{"compound": "Sc4CN", "space_group": "C2/m", "system": "(010) surface, 8.1 Å film", "method": "r2SCAN", "nearest-neighbor distance averaged over all atoms [angstrom]": 2.148, "z_max − z_min of the slab's atomic positions [angstrom]": 6.598, "minimum nearest-neighbour distance [angstrom]": 2.031}
{"compound": "Cu4Ni", "system": "film with its surfaces parallel to the (110) planes, around 8 Å thick, {210} surface in the parent cubic setting, substitutional Ir on the outermost Cu sites", "method": "PBEsol", "nearest-neighbor distance averaged over all atoms [angstrom]": 2.445, "thickness t measured between outermost atomic centres [angstrom]": 7.006, "separation between a replacement atom and the closest atom in the rest of the thin film [angstrom]": 2.429}
{"compound": "Zn2Ni6C", "space_group": "Fm-3m, cubic", "system": "(111) slab, 16.6 Å thick film", "method": "r2SCAN", "nearest-neighbor distance averaged over all atoms [angstrom]": 2.005, "z_max − z_min of the slab's atomic positions [angstrom]": 14.85, "minimum nearest-neighbour distance [angstrom]": 1.831}
{"compound": "TiZrSi", "space_group": "P4/nmm, tetragonal", "system": "(100) slab, 9.4 Å thick film", "method": "r2SCAN", "nearest-neighbor distance averaged over all atoms [angstrom]": 2.669, "z_max − z_min of the slab's atomic positions [angstrom]": 7.678, "minimum nearest-neighbour distance [angstrom]": 2.610}
{"compound": "MoTa4C4", "space_group": "I4/m, tetragonal", "system": "(100) slab, 10.4 Å thick film", "method": "r2SCAN", "nearest-neighbor distance averaged over all atoms [angstrom]": 2.102, "z_max − z_min of the slab's atomic positions [angstrom]": 9.791, "minimum nearest-neighbour distance [angstrom]": 1.982}
{"compound": "BaCuZn2", "space_group": "R-3m", "system": "(11-20) surface, 8.5 Å film", "method": "r2SCAN", "nearest-neighbor distance averaged over all atoms [angstrom]": 2.694, "z_max − z_min of the slab's atomic positions [angstrom]": 7.423, "minimum nearest-neighbour distance [angstrom]": 2.442}
{"compound": "Ca5Sr4Ba4", "space_group": "I4/m, tetragonal", "system": "(101) slab, 16.5 Å thick film", "method": "r2SCAN", "nearest-neighbor distance averaged over all atoms [angstrom]": 4.020, "z_max − z_min of the slab's atomic positions [angstrom]": 15.77, "minimum nearest-neighbour distance [angstrom]": 3.833}
{"compound": "AuRbSeS2", "space_group": "C2/c, monoclinic", "system": "(001) slab, 13.7 Å thick film", "method": "r2SCAN", "nearest-neighbor distance averaged over all atoms [angstrom]": 2.468, "z_max − z_min of the slab's atomic positions [angstrom]": 13.07, "minimum nearest-neighbour distance [angstrom]": 2.234}
{"compound": "NiCoMn2", "space_group": "I-4m2, tetragonal", "system": "(100) slab, 7.0 Å thick film", "method": "PBEsol", "remark": "doubtful", "nearest-neighbor distance averaged over all atoms [angstrom]": 2.378, "z_max − z_min of the slab's atomic positions [angstrom]": 5.424, "minimum nearest-neighbour distance [angstrom]": 2.360}
{"compound": "ZrHfN", "space_group": "P3m1, trigonal", "system": "(11-20) slab, 4.8 Å thick film", "method": "r2SCAN", "nearest-neighbor distance averaged over all atoms [angstrom]": 2.110, "z_max − z_min of the slab's atomic positions [angstrom]": 3.206, "minimum nearest-neighbour distance [angstrom]": 2.042}
{"compound": "AgYMg4", "space_group": "Pmma, orthorhombic", "system": "(001) slab, 7.6 Å thick film", "method": "r2SCAN", "nearest-neighbor distance averaged over all atoms [angstrom]": 2.898, "z_max − z_min of the slab's atomic positions [angstrom]": 5.722, "minimum nearest-neighbour distance [angstrom]": 2.808}
{"compound": "NbPdZn2", "space_group": "P4/mmm", "system": "(110) surface, 8.1 Å film", "method": "r2SCAN", "nearest-neighbor distance averaged over all atoms [angstrom]": 2.625, "z_max − z_min of the slab's atomic positions [angstrom]": 6.335, "minimum nearest-neighbour distance [angstrom]": 2.587}